When CaSn₄ [Imma] is calculated with r²SCAN, the Sn 5s electron count per atom (filled states) is 1.6, the occupied Sn 5s band centre relative to EF is -6.89 eV, the Sn 5p electron count per atom (filled states) is 2.6 and the occupied Sn 5p band centre relative to EF is -2.99 eV. When TeI₃Br [Pmn2₁] is calculated with r2SCAN+rVV10, the Te 5s electron count per atom (filled states) is 1.9, the tellurium 5s band centre (filled states only, valence band top at zero) is -11.43 eV, the Te 5p electron count per atom (filled states) is 3.4, the I 5p electron count per atom (filled states) is 5.1, the iodine 5p band centre (filled states only, valence band top at zero) is -1.75 eV and the Br 4p electron count per atom (filled states) is 5.3. We ran r²SCAN on Sr2ZnO3 [Immm] and found that its theoretical direct-gap volume deformation potential aV is 2.47 eV and its bulk modulus under hydrostatic loading is 99.8 GPa. When BaPt₆B₄ [P3̄m1] is calculated with r²SCAN, the reflectance at 450 nm is 37 %, the reflectance at 550 nm is 47 %, the reflectance at 633 nm is 49 % and the reflectance at 650 nm is 47 %. We ran r2SCAN+rVV10 on Na2SrI2Br2 [C2/m] and found that its energy separation between the two highest valence bands is 0.07 eV. When CaSn3Te4 [I4/mmm] is calculated with r2SCAN+rVV10, the tellurium 5p band centre (filled states only, valence band top at zero) is -3.06 eV. We ran r²SCAN on LaPt₄B [P6/mmm] and found that its elastic shear modulus is 70.7 GPa, its modulus of elasticity in tension is 189 GPa, its Poisson ratio is 0.34, its ρ_calc is 15.4 g/cm³, its bulk modulus under hydrostatic loading is 192 GPa and its A^U is 0.27. We ran r²SCAN on Hf₂Ti₃Zn₃ [Pmmm] and found that its Hf 5d electron count per atom (filled states) is 3.6, its occupied Hf 5d band centre relative to EF is -1.72 eV, its Ti 3d electron count per atom (filled states) is 3.0, its occupied Ti 3d band centre relative to EF is -1.18 eV, its Zn 3d electron count per atom (filled states) is 9.9 and its occupied Zn 3d band centre relative to EF is -7.16 eV.